Computed values

| compound | symmetry | system | method | remark | result |
|---|---|---|---|---|---|
| zinc-blende gallium arsenide | F-43m | As-site vacancy (VAs), charge 0, spin 1/2, about Cs symmetry, nucleus: Ga with 4 As at 2.45 to 2.46 Å, 4.14 Å from the atom with the most spin, mean of 2 alike | PBEsol on HSE06 geometries | this charge is never the stable one; the isotropic part lacks core polarization | isotropic ⁶⁹Ga hyperfine coupling a 150 MHz; axial ⁶⁹Ga hyperfine coupling b (A∥ = a + 2b) 5.33 MHz |
| zinc-blende SiGe | F-43m | interstitial vanadium (V, which isn't a vacancy), an ordered alloy, in its lowest form at each charge | DD-r2SCAN | not checked against measurements | isotropic principal value of the elastic dipole (positive if it expands the crystal) (charge +2, Fermi level at the valence band top) 5.7 eV |
| amorphous InGaZnO4 of low density (5.24 g/cm³) | - | Ga atom (bonded to 4 O; 3.81 Å from the defect) at an O vacancy holding one H (charge +1; as H on metal; the missing O was bonded to 2 Ga and 1 Zn; nearest metals Ga at 1.7 Å, Ga at 1.8 Å, Zn at 3.4 Å, Ga at 3.9 Å and In at 3.9 Å) | r²SCAN | such values missed their lab check; a learned potential made the glass | quadrupole coupling C_Q of ⁷¹Ga -7.3 MHz; field-gradient asymmetry η 0.25 |
| otherwise H-covered 4H-SiC(0001) with bilayer steps | - | reaction SiH2Cl* + H* → SiH2* + HCl(g) (elimination from an adsorbed fragment; the group's Cl leaves with the other site's H, and its Si atom bonds to that site) at an atom of a step's edge and a top atom bonded to it (C-SiH2Cl and Si-H), 2.62 nm² cell | r2SCAN+rVV10 | - | zero-point correction to the activation barrier (from the start of the path) -0.15 eV |